DFT results

Al5 C3 N1 in P63/mmc, #194 | DFT (r2SCAN) | ratio of bulk to shear moduli (K/G): 1.45 | compressional wave velocity: 10.6 km s⁻¹ | transverse acoustic velocity: 6.36 km s⁻¹ | average sound speed v_avg: 7.03 km s⁻¹ | Debye temperature θD: 939 K | κ_min: 2.6 W/(m·K)
In1 O6 Sc1 Te1 in P-31c, #163 | DFT (r2SCAN) | ratio of bulk to shear moduli (K/G): 2.11 | compressional wave velocity: 6.72 km s⁻¹ | transverse acoustic velocity: 3.62 km s⁻¹ | average sound speed v_avg: 4.04 km s⁻¹ | Debye temperature θD: 525 K | κ_min: 1.5 W/(m·K)
CaSnBi2 in P4/mmm | r2SCAN+rVV10 (remark: metallic, and in good metals electrons carry most of the heat) | ratio of bulk to shear moduli (K/G): 3.49 | compressional wave velocity: 2.83 km s⁻¹ | transverse acoustic velocity: 1.29 km s⁻¹ | average sound speed v_avg: 1.45 km s⁻¹ | Debye temperature θD: 140 K | κ_min: 0.31 W/(m·K)
H5 K3 Mn1 in I4/mcm, #140 | DFT (r2SCAN) | ratio of bulk to shear moduli (K/G): 1.40 | compressional wave velocity: 4.25 km s⁻¹ | transverse acoustic velocity: 2.57 km s⁻¹ | average sound speed v_avg: 2.84 km s⁻¹ | Debye temperature θD: 321 K | κ_min: 0.75 W/(m·K)
Ga7 Y3 Zn2 in Cmmm, #65 | DFT (r2SCAN) (remark: metallic, and in good metals electrons carry most of the heat) | ratio of bulk to shear moduli (K/G): 1.50 | compressional wave velocity: 4.86 km s⁻¹ | transverse acoustic velocity: 2.89 km s⁻¹ | average sound speed v_avg: 3.20 km s⁻¹ | Debye temperature θD: 356 K | κ_min: 0.83 W/(m·K)
Au1 Ca1 Pd2 in R-3m, #166 | DFT (r2SCAN) (remark: metallic, and in good metals electrons carry most of the heat) | ratio of bulk to shear moduli (K/G): 2.87 | compressional wave velocity: 4.09 km s⁻¹ | transverse acoustic velocity: 2.00 km s⁻¹ | average sound speed v_avg: 2.24 km s⁻¹ | Debye temperature θD: 250 K | κ_min: 0.63 W/(m·K)
Ca2 Pd1 Rh4 Sb3 in P-4m2, #115 | DFT (r2SCAN) (remark: metallic, and in good metals electrons carry most of the heat) | ratio of bulk to shear moduli (K/G): 4.25 | compressional wave velocity: 4.38 km s⁻¹ | transverse acoustic velocity: 1.85 km s⁻¹ | average sound speed v_avg: 2.09 km s⁻¹ | Debye temperature θD: 229 K | κ_min: 0.61 W/(m·K)
Mo2 O8 P1 in P212121, #19 | r2SCAN+U (remark: metallic, and in good metals electrons carry most of the heat) | ratio of bulk to shear moduli (K/G): 0.97 | compressional wave velocity: 6.30 km s⁻¹ | transverse acoustic velocity: 4.15 km s⁻¹ | average sound speed v_avg: 4.54 km s⁻¹ | Debye temperature θD: 565 K | κ_min: 1.4 W/(m·K)
Ge1 Ta1 W1 in P-62m, #189 | DFT (r2SCAN) (remark: metallic, and in good metals electrons carry most of the heat) | ratio of bulk to shear moduli (K/G): 2.15 | compressional wave velocity: 5.09 km s⁻¹ | transverse acoustic velocity: 2.73 km s⁻¹ | average sound speed v_avg: 3.05 km s⁻¹ | Debye temperature θD: 361 K | κ_min: 0.93 W/(m·K)
Ba2TiVO6 in I4/mmm | r2SCAN+U | ratio of bulk to shear moduli (K/G): 1.46 | compressional wave velocity: 7.14 km s⁻¹ | transverse acoustic velocity: 4.27 km s⁻¹ | average sound speed v_avg: 4.73 km s⁻¹ | Debye temperature θD: 605 K | κ_min: 1.6 W/(m·K)
Mo3 Ru1 V2 in I41/amd, #141 | DFT (r2SCAN) (remark: metallic, and in good metals electrons carry most of the heat) | ratio of bulk to shear moduli (K/G): 2.26 | compressional wave velocity: 6.62 km s⁻¹ | transverse acoustic velocity: 3.49 km s⁻¹ | average sound speed v_avg: 3.91 km s⁻¹ | Debye temperature θD: 477 K | κ_min: 1.3 W/(m·K)
As2 La4 Se1 Sn1 in P2/m, #10 | r2SCAN+rVV10 (remark: metallic, and in good metals electrons carry most of the heat) | ratio of bulk to shear moduli (K/G): 1.77 | compressional wave velocity: 4.30 km s⁻¹ | transverse acoustic velocity: 2.44 km s⁻¹ | average sound speed v_avg: 2.71 km s⁻¹ | Debye temperature θD: 258 K | κ_min: 0.52 W/(m·K)
La2 Ni1 P1 in Cmcm, #63 | r2SCAN+rVV10 (remark: metallic, and in good metals electrons carry most of the heat) | ratio of bulk to shear moduli (K/G): 2.07 | compressional wave velocity: 4.05 km s⁻¹ | transverse acoustic velocity: 2.19 km s⁻¹ | average sound speed v_avg: 2.45 km s⁻¹ | Debye temperature θD: 246 K | κ_min: 0.53 W/(m·K)
Au2 Ca1 Ga2 Sc1 in P-3m1, #164 | DFT (r2SCAN) (remark: metallic, and in good metals electrons carry most of the heat) | ratio of bulk to shear moduli (K/G): 1.78 | compressional wave velocity: 4.01 km s⁻¹ | transverse acoustic velocity: 2.28 km s⁻¹ | average sound speed v_avg: 2.53 km s⁻¹ | Debye temperature θD: 277 K | κ_min: 0.64 W/(m·K)
LiC5H3O2N4·2H2O in P1, #1 | r2SCAN+rVV10 | ratio of bulk to shear moduli (K/G): 2.61 | compressional wave velocity: 5.02 km s⁻¹ | transverse acoustic velocity: 2.53 km s⁻¹ | average sound speed v_avg: 2.83 km s⁻¹ | Debye temperature θD: 407 K | κ_min: 1.3 W/(m·K)
Mn2 Ta3 V1 in P4/mmm, #123 | DFT (r2SCAN) (remark: metallic, and in good metals electrons carry most of the heat) | ratio of bulk to shear moduli (K/G): 2.01 | compressional wave velocity: 5.16 km s⁻¹ | transverse acoustic velocity: 2.82 km s⁻¹ | average sound speed v_avg: 3.14 km s⁻¹ | Debye temperature θD: 382 K | κ_min: 1.0 W/(m·K)